Simulation summary

a free-standing (111) film of 8 cation layers cut from polar orthorhombic (Pca21) Hf0.5Zr0.5O2, polar axis c, Hf and Zr in alternate planes, with 1 × (OH⁻ added on the positive face and H⁺ added on the negative face) per 45 Å² cell / one-shot HSE06 on r²SCAN+rVV10 orbitals and geometries (remark: not checked against measurements; sensitive to the arrangement of H; the k-mesh can miss a band edge) / electron affinity (from the bulk band edge, polarization's positive face) 2.06 eV / electron affinity (from the bulk band edge, polarization's negative face) 1.27 eV
a free-standing (010) film of 6 cation layers cut from polar orthorhombic (Pca21) ZrO2, polar axis c, with 1 HF taken up on each face per 27 Å² cell / one-shot HSE06 on r²SCAN+rVV10 orbitals and geometries (remark: not checked against measurements; sensitive to the arrangement of H; the k-mesh can miss a band edge) / electron affinity (from the bulk band edge, mean of both faces) 3.33 eV
freestanding HfO2 membrane with (111) faces and 8 cation layers, derived from the monoclinic P21/c polymorph, each face losing 4 O per 49 Å² and gaining 2 F for every O lost / r²SCAN+rVV10 (remark: not checked against measurements; the k-mesh can miss a band edge) / electron affinity (from the bulk band edge, mean of both faces) 5.40 eV